Calculated properties

Task: estimate the r2SCAN result for PdAlO2 [R-3m].
Answer: c-axis resistivity–mean free path product 329.4 10⁻¹⁶ Ω m²

Task: estimate the HSE06 result for tetragonal BeGeOs [I4mm].
Answer: calculated band gap 1.01 eV

Q: What does r2SCAN give for CsRb5OTe2 [Cm]?
A: The me* is 0.31 m0.

Q: What does PBEsol give for cubic Ag3O4Sb [P-43n]?
A: The cell volume per atom is 14.9 Å3/atom.

Task: estimate the r2SCAN-L result for orthorhombic Al4As3N [Amm2] (+3% biaxial strain in the (010) plane) (remark: doubtful: the average over energy may be far from the value at the Fermi level itself, and can even change the other way).
Answer: density of states within about 0.2 eV of the Fermi energy 0.099 states/eV per atom

Q: What does HISS give for YPdAs [P63mc]?
A: The density of states within about 0.2 eV of the Fermi energy is 0.206 states/eV per atom.

Task: estimate the PBEsol result for hexagonal CN2Ta3 [P-62m].
Answer: density of states within about 0.2 eV of the Fermi energy 0.450 states/eV per atom, direction-averaged ωp 4.152 eV, ab-plane unscreened plasma frequency 4.637 eV, ωp ∥ c 2.952 eV, bulk resistivity × MFP, directional mean 11.91 10⁻¹⁶ Ω m² and in-plane ρλ product 9.680 10⁻¹⁶ Ω m²

Q: What does PET-MAD-S 1.6 (machine-learned potential) give for monoclinic Cd2SSeTe2Zn2 [Pm]?
A: The formation energy is -0.67 eV per atom.

Task: estimate the r2SCAN result for monoclinic Br3CsPd [C2/m].
Answer: cell volume per atom 37.5 Å3/atom

Q: What does PBEsol+DMFT give for tetragonal GaIr2LaTi [I-4m2]?
A: The largest persistent d-electron local moment in the paramagnet is 0.131 μ_B, the largest instantaneous d-electron local moment is 1.565 μ_B and the mass enhancement m*/m is 1.052.

Q: What does r2SCAN give for monoclinic BeCuInSe3 [Cm] (remark: without LO-TO splitting)?
A: The ω_max(Γ) is 503 1/cm.

Task: estimate the PBEsol result for monoclinic Ca2O6SrW [C2/m].
Answer: me* 1.07 m0

Q: What does PBEsol give for hexagonal CGaMo2 [P-6m2]?
A: The formation energy is -0.13 eV per atom.

Q: What does r2SCAN give for tetragonal Cu2InMg3 [P4/mmm] (-0.75% biaxial strain in the (001) plane)?
A: The mass per unit volume is 4.970 g/cm^3, the average distance from each atom to its closest neighbor is 2.757 Å and the shortest In–neighbor distance in the first coordination shell is 3.075 Å.

Q: What does r2SCAN give for hexagonal Ni2SrZn3 [P6/mmm]?
A: The basal-plane ρe-ph at 300 K is 22.96 μΩ cm, the phonon contribution to the c-axis resistivity at 300 K is 9.516 μΩ cm, the electron-phonon coupling constant λ is 0.402 and the electronic mean free path ℓ at 300 K is 7.247 nm.

Task: estimate the PBEsol+U result for rhombohedral Co4P4S3Se [R3].
Answer: calculated band gap 1.07 eV

Task: estimate the r2SCAN+D3(BJ)-ATM result for rhombohedral GaIn3Se4 [R3m].
Answer: formation energy -0.65 eV per atom

Task: estimate the LDA result for trigonal Li3LuSc2Te6 [P-31m].
Answer: formation energy -1.24 eV per atom

Q: What does DD-PBE0+SOC give for triclinic BrIS2Ta [P-1]?
A: The calculated smallest direct gap is 2.550 eV.

Task: estimate the r2SCAN result for CdInGaSe2Te2 [C2] (at 1 GPa).
Answer: static dielectric constant 10.7

Task: estimate the r2SCAN+D3(BJ)-ATM result for trigonal Be3Cd3S2Se4 [P3m1].
Answer: formation energy -0.77 eV per atom

Task: estimate the PET-OMAD-S (machine-learned potential) result for triclinic MgP3SbSn2Zn [P1].
Answer: cell volume per atom 25.4 Å3/atom

Q: What does MS-B86bl give for orthorhombic nickel monosilicide [Pnma]?
A: The density of states within about 0.4 eV of the Fermi energy is 0.270 states/eV per atom.

Task: estimate the HSE06 result for hexagonal AgAuSr [P-6m2].
Answer: density of states within about 0.2 eV of the Fermi energy 0.290 states/eV per atom and Fermi-surface average of vF 8.697 10⁵ m/s

Q: What does HSE06 give for monoclinic BiGaO3 [Cm] (+2% biaxial strain in the (001) plane, other dimensions held)?
A: The calculated band gap is 3.63 eV.

Task: estimate the HSEsol+SOC result for orthorhombic AsAuCsK [Ama2].
Answer: bulk modulus 20 GPa

Q: What does GW (G₀W₀@HSE06) give for CdZn2Se3 [P3m1] (at 1.5 GPa)?
A: The calculated band gap is 2.30 eV.

Q: What does MACE-MPA-0 (machine-learned potential) give for tetragonal F2FeO2Sr2 [I4/mmm]?
A: The lowest optical phonon frequency at Γ (imaginary shown as negative) is 103.2 1/cm.

Task: estimate the MACE-MPA-0 (machine-learned potential) result for hcp Cd [P63/mmc].
Answer: lowest optical phonon frequency at Γ (imaginary shown as negative) 29.78 1/cm

Q: What does r2SCAN give for tetragonal AgCd2Pt [P4/mmm]?
A: The intrinsic resistivity at 300 K is 5.9 μΩ cm.

Q: What does r2SCAN give for monoclinic Cl4K2RbTl [P2/m] (remark: doubtful)?
A: The reciprocal of the direction-averaged inverse hole effective mass is 1.807 m0.

Task: estimate the HSE06 result for monoclinic Al4HfZr3 [Cm].
Answer: formation energy -0.53 eV per atom